Crystal, Space group, Functional, Energy at which direct absorption first reaches 1 per micrometre [eV], Calculated E_onset − Eg [eV], Energy at which direct absorption first reaches 10 per micrometre [eV], 589 nm absorption coefficient due to k-conserving transitions [per μm], Ideal solar conversion efficiency of a 0.5 micron thick PV cell without phonon-assisted absorption [%]
K2NpO2Br4, C2/m, r2SCAN+rVV10 shifted to the HSE06 gap, 3.35, 0.49, 3.85, 0.00, 1.7
CmSeI, #59, r2SCAN+rVV10 shifted to the HSE06 gap, 3.20, 0.12, 3.31, 0.00, 2.8
InGaSnF6, #156, r2SCAN+rVV10 shifted to the HSE06 gap, 4.01, 0.13, 4.35, 0.00, 0.0
Ca3Cr2Si4O14, #15, r2SCAN+U shifted to the HSE06 gap, 5.53, 1.20, 5.95, 0.00, 0.0
CsNa2AuO2, #58, r2SCAN shifted to the HSE06 gap, 3.45, 0.26, 3.96, 0.00, 1.5
Bi7Fe3Ti3O21, #8, r2SCAN+U shifted to the HSE06 gap, 3.85, 0.50, 4.34, 0.00, 0.3
Ge2SiS6, Ibam, r2SCAN shifted to the HSE06 gap, 3.12, 0.40, 3.72, 0.00, 2.9
PbThF6, P2/c, r2SCAN+rVV10 shifted to the HSE06 gap, 7.32, 0.18, 7.47, 0.00, 0.0
SrAgInF6, #102, r2SCAN shifted to the HSE06 gap, 4.85, 0.73, 7.65, 0.00, 0.0
Mn3(PO4)2, #14, r2SCAN+U shifted to the HSE06 gap, 5.53, 0.86, 6.73, 0.00, 0.0
Zr3GeO8, #121, r2SCAN shifted to the HSE06 gap, 5.95, 0.23, 6.15, 0.00, 0.0
AgSi2BO6, C2/c, r2SCAN shifted to the HSE06 gap, 5.46, 0.90, 7.74, 0.00, 0.0
Cu3(PO4)2, #164, r2SCAN shifted to the HSE06 gap, 3.93, 0.53, 3.95, 0.00, 0.1
inverse spinel NiFe2O4, Imma, r2SCAN+U shifted to the HSE06 gap, 3.15, 0.56, 3.54, 0.00, 2.5
Na2AcPuO6, #14, r2SCAN shifted to the HSE06 gap, 3.39, 0.08, 3.48, 0.00, 1.7
C7H12Ag3N3O6S, P-1, r2SCAN+rVV10 shifted to the HSE06 gap, 4.00, 0.17, 4.31, 0.00, 0.0